Calculated properties

Task: estimate the rev-vdW-DF2 result for the surface reaction NH2(a) → NH(a) + H(a) on Mo(110) at a pre-existing NH coverage of 7.1 nm⁻² (1.12 nm² surface supercell) (remark: this method missed its lab check on clean surfaces' barriers; the layer has a lower arrangement that the search missed; the barrier may be too high, as the path starts above the reactants' lowest state; the layer rearranges into a lower form than its reference; the search may have missed a lower arrangement of the layer).
Answer: forward barrier Ea,fwd, referenced to the adsorbed reactant 0.60 eV and ΔEa,app (covered − clean), with gas-phase reference states 0.31 eV

Q: What does optB88-vdW//rev-vdW-DF2 give for the reaction SiCl2* → SiCl* + Cl* on Ru(0001) precovered with 15.7 Si per nm² (1.02 nm² cell) (remark: the same calculation in rev-vdW-DF2 missed its lab check on clean surfaces' barriers; the layer is metastable)?
A: The forward barrier Ea,fwd, referenced to the adsorbed reactant is 0.31 eV, the activation barrier for the back reaction starting from separately adsorbed products is 0.44 eV, the transition-state level on the energy profile, with the gas-phase reactant as zero is -1.75 eV and the ΔEa,app (covered − clean), with gas-phase reference states is 1.42 eV.